Task: estimate the r2SCAN+rVV10 result for K$_{4}$BeAs$_{2}$ [No. 166].
Answer: E(VB) − E(VB−1) 0.00 eV

Task: estimate the r2SCAN+rVV10 result for Rb3Mg2SnBr9 [P-3m1].
Answer: E(VB) − E(VB−1) 0.95 eV

Task: estimate the r2SCAN+rVV10 result for C$_{11}$H$_{12}$N$_{2}$O [No. 4].
Answer: E(VB) − E(VB−1) 0.00 eV

Task: estimate the r2SCAN+rVV10 result for Fr2LiLuI6 [Fm-3m].
Answer: E(VB) − E(VB−1) 0.00 eV

Q: What does r2SCAN give for La$_{3}$ScO$_{6}$ [No. 36]?
A: The E(VB) − E(VB−1) is 0.00 eV.

Task: estimate the r2SCAN result for gallium trifluoride [No. 204].
Answer: E(VB) − E(VB−1) 0.00 eV

Task: estimate the r2SCAN+rVV10 result for C$_{5}$H$_{8}$S$_{2}$ [No. 14].
Answer: E(VB) − E(VB−1) 0.00 eV

Q: What does r2SCAN give for RhAsSe [P213]?
A: The E(VB) − E(VB−1) is 0.13 eV.

Q: What does r2SCAN+rVV10 give for C$_{18}$H$_{8}$F$_{2}$S$_{2}$ [No. 14]?
A: The E(VB) − E(VB−1) is 0.00 eV.

Q: What does r2SCAN give for SrAt$_{2}$·2H$_{2}$O [No. 15]?
A: The E(VB) − E(VB−1) is 0.39 eV.

Task: estimate the r2SCAN result for K2MoI4O14 [C2/c].
Answer: E(VB) − E(VB−1) 0.00 eV

Task: estimate the r2SCAN+rVV10 result for C28H22N4O2 [P-1].
Answer: E(VB) − E(VB−1) 0.52 eV

Q: What does r2SCAN+rVV10 give for CsAgPdBr$_{6}$ [No. 149]?
A: The E(VB) − E(VB−1) is 0.00 eV.

Task: estimate the r2SCAN result for KTb(SeO$_{4}$)$_{2}$ [No. 147].
Answer: E(VB) − E(VB−1) 0.00 eV

Task: estimate the r2SCAN result for LiTlBi$_{2}$O$_{6}$ [No. 146].
Answer: E(VB) − E(VB−1) 1.24 eV

Q: What does r2SCAN give for Na$_{2}$CuSbS$_{3}$ [No. 14]?
A: The E(VB) − E(VB−1) is 0.00 eV.

Q: What does r2SCAN+rVV10 give for BiB$_{4}$O$_{6}$(OH)$_{3}$ [No. 2]?
A: The E(VB) − E(VB−1) is 0.11 eV.

Q: What does r2SCAN+rVV10 give for Li$_{2}$HfI$_{6}$ [No. 148]?
A: The E(VB) − E(VB−1) is 0.00 eV.

Task: estimate the r2SCAN+rVV10 result for CaGaSb [Pnma].
Answer: E(VB) − E(VB−1) 0.00 eV

Q: What does r2SCAN+rVV10 give for C$_{11}$H$_{9}$F$_{2}$N$_{3}$O$_{2}$ [No. 4]?
A: The E(VB) − E(VB−1) is 0.00 eV.

Q: What does r2SCAN give for caesium zinc phosphate [No. 33]?
A: The E(VB) − E(VB−1) is 0.00 eV.

Q: What does r2SCAN+rVV10 give for C$_{12}$H$_{12}$Cl$_{2}$N$_{2}$Pt [No. 15]?
A: The E(VB) − E(VB−1) is 0.00 eV.

Q: What does r2SCAN give for barium metasilicate [No. 166]?
A: The E(VB) − E(VB−1) is 0.36 eV.

Q: What does r2SCAN+rVV10 give for K$_{2}$LiSbS$_{4}$ [No. 121]?
A: The E(VB) − E(VB−1) is 0.00 eV.